| Crystal | Space group | System | Functional | Remark | Result |
|---|---|---|---|---|---|
| bare CoSi2(111), ending in a Si-Co-Si trilayer | - | N atom (bonded to 3 C, and to Si of the surface) of intact adsorbed NMe3, coverage 0.91 per nm² | RPBE ΔSCF on r2SCAN+rVV10 geometries | not checked against measurements | core-level N 1s binding-energy shift (relative to N bonded to 3 C in gaseous NMe3, after adding the adsorbate-free surface's work function) 0.96 eV |
| Y in place of Al at the 180° domain wall on (10-10) in wurtzite AlN | - | the zigzag inversion boundary IDB*, at +4% biaxial strain across the polar axis, charge 0, one defect per 94 Å² of wall, wall moving held flat | LDA on r2SCAN+rVV10 geometries | not checked against measurements | domain-wall step barrier through the defect, easier direction 1.764 eV; energy barrier for the domain wall to step through the defect in the harder direction 1.984 eV; overall migration barrier of the domain wall past the defect in the easier direction 2.022 eV; overall energy barrier for the domain wall to pass the defect, harder direction 2.032 eV; activation energy for motion of an equal area of pristine domain wall 1.817 eV |
| the reaction Al(CH3CH(CH2)CH3)(acac)* → Al(acac)* + CH3CH(CH2)CH3* on Al/Sc-terminated Al3Sc(111) | - | acac: acetylacetonate | rev-vdW-DF2 | this method missed its lab check | activation energy from the adsorbed reactant 1.12 eV |
| 2H-WSe2 | P63/mmc | Pb on W's site, with the pure elements as reservoirs | r2SCAN+rVV10 with HSE06 band edges | not checked against measurements | defect formation energy at mid-gap 5.08 eV; most stable charge state with the Fermi level at midgap -1 e |
| bare ruthenium(0001) | - | reaction C6H13S* + H2O → HexSH + OH* at a full inhibitor layer of hexanethiol (bound by HexSH → C6H13S* + ½ H2; 5.7 per nm²), 1.57 nm² periodic slab model | r2SCAN+rVV10 | - | H–S separation at the saddle point for the bond that forms 1.53 Å; O–H separation at the saddle point for the bond that breaks 1.32 Å; smallest of the 3 scissile sulfur–ruthenium bond distances at the transition state 2.40 Å; longest sulfur–ruthenium distance in the transition state among the 3 such bonds broken in the reaction 3.33 Å; lower bound for the imaginary normal-mode frequency of the first-order saddle point 740 cm-1; ZPE correction to the transition-state energy, relative to the separated reactants -0.07 eV |
| the reaction CH3C(CH)(CH3)NH2* + O* → CH3C(C)(CH3)NH2* + OH* on Mo(110) | - | - | rev-vdW-DF2 | not checked against measurements | reaction energy relative to isolated adsorbed species, without coadsorbate interactions 0.58 eV |
| α-cristobalite SiO2(101) with 4.9 single silanols per nm² | - | etch step (*O)SiF3 + HBr(g) → *OH + SiBrF3(g) (HBr breaking the last Si-O back bond; once the site has reacted with 2 HF), 1.63 nm² cell | r2SCAN+rVV10 | the saddle covers only a later part of the step | zero-point correction to the activation barrier (from the start of the path) 0.02 eV; zero-point energy correction to the TS energy with respect to the isolated reactants 0.09 eV |
| gaseous Mo(CO)2(PH3) | - | name: dicarbonyl(phosphine)molybdenum | ωB97M-V without VV10//ωB97X-D3(BJ) | not checked against measurements | rotationally averaged electronic polarisability in the static limit 15.0 Å³ |
| dissociation of adsorbed SiF₃CH₃ into adsorbed CH₃ and adsorbed SiF₃ on the Ru/Si-terminated (110) surface of CsCl-type RuSi | - | - | RPBE//rev-vdW-DF2 | DFT didn't follow the whole path | TS energy vs. gas-phase reactant 1.88 eV |
| gas-phase dissociative ionization e⁻ + HfCp(NMe2)2 → HfCp(NMe2)⁺ (rearranged) + NMe2 + 2 e⁻ | - | - | B2GP-PLYP-D3(BJ)//ωB97X-D3(BJ) | not checked against measurements | thermochemical onset at 0 K 9.44 eV |
| reaction AsO(OH)(g) + e⁻ → AsO⁺(g) + OH(g) + 2e⁻ | - | - | ωB97M-V//ωB97X-D3(BJ) | not checked against measurements | thermochemical onset at 0 K 12.27 eV |
| GaS monolayer on a polar CuInP₂S₆ monolayer | - | commensurate √3×√3/1×1 stack, 30° relative rotation, matching strain applied to the polar layer, its dipole moment directed away from GaS, which faces its copper-free side | HSE06-D3(BJ) on r2SCAN+rVV10 geometries | not checked against measurements | change in electrostatic potential from the vacuum below to the vacuum above -0.503 V |